Calculated properties

At the HSE06 level, a (100) slab of Ti2NbC (about 10 Å thick (on the ordered crystal's own axes), with Hf for the outermost Ti) shows an electronic DOS in a window of about ±0.2 eV centered on the Fermi energy of 0.663 states/eV per atom. According to TASK, a (10-10) slab of cadmium oxide (about 13 Å thick, with Te for the outermost O) has an electronic DOS in a window of about ±0.2 eV centered on the Fermi energy of 0.110 states/eV per atom. At the HISS level, a (101) slab of LaSc5Zn4 (about 10 Å thick (on the ordered crystal's own axes)) shows an electronic DOS in a window of about ±0.2 eV centered on the Fermi energy of 0.653 states/eV per atom. At the AM05 level, hexagonal Ag3Te(11-20) (space group No. 194) (9.2 Å film) shows an electronic DOS in a window of about ±0.2 eV centered on the Fermi energy of 0.267 states/eV per atom. At the N12 level, tetragonal Rh2PdSi2(101) (space group No. 127) (10.3 Å film) shows an electronic DOS in a window of about ±0.2 eV centered on the Fermi energy of 0.468 states/eV per atom. At the r2SCAN+SOC level, Y5Pd4Ga (space group P4/mmm) shows an electronic DOS in a window of about ±0.2 eV centered on the Fermi energy of 0.545 states/eV per atom. At the LDA level, a (001) slab of Ca2PtAs2 (about 10 Å thick (on the ordered crystal's own axes), with Bi for the outermost As) shows an electronic DOS in a window of about ±0.2 eV centered on the Fermi energy of 0.480 states/eV per atom. According to r2SCAN-L, NiAs-type scandium monotelluride (space group No. 194) has an electronic DOS in a window of about ±0.2 eV centered on the Fermi energy of 0.788 states/eV per atom and an average Fermi velocity of 3.318 10⁵ m/s. At the LDA level, tetragonal Rh4PtGa5(110) (space group No. 123) (4.1 Å film) (remark: doubtful) shows an electronic DOS in a window of about ±0.2 eV centered on the Fermi energy of 0.525 states/eV per atom. According to HSE12s, triclinic Sc5SeS5(010) (space group No. 2) (10.9 Å film) has an electronic DOS in a window of about ±0.2 eV centered on the Fermi energy of 0.199 states/eV per atom. According to HSE06, the (110) surface of TaZn8 (space group I4/mmm) (11.6 Å film) has an electronic DOS in a window of about ±0.2 eV centered on the Fermi energy of 0.279 states/eV per atom. According to r²SCAN, hexagonal MgAu2Ga(10-10) (space group No. 194) (11.4 Å film) has an electronic DOS in a window of about ±0.2 eV centered on the Fermi energy of 0.332 states/eV per atom. At the LDA level, rhombohedral titanium(11-20) (space group No. 166) (4.3 Å film) shows an electronic DOS in a window of about ±0.2 eV centered on the Fermi energy of 1.714 states/eV per atom. At the LDA level, orthorhombic PuPt(001) (space group No. 63) (17.0 Å film) shows an electronic DOS in a window of about ±0.2 eV centered on the Fermi energy of 4.136 states/eV per atom, a spin polarization near the Fermi level of 88.08 % and a highest spin moment of any atom of 4.983 μ_B. According to LDA, the (100) surface of Sc4Ga2O (space group I4/mmm) (4.2 Å film) has an electronic DOS in a window of about ±0.2 eV centered on the Fermi energy of 0.812 states/eV per atom. At the PBEsol level, the (100) surface of Ba6PdAg5 (space group Cmmm) (8.4 Å film) shows an electronic DOS in a window of about ±0.2 eV centered on the Fermi energy of 0.845 states/eV per atom.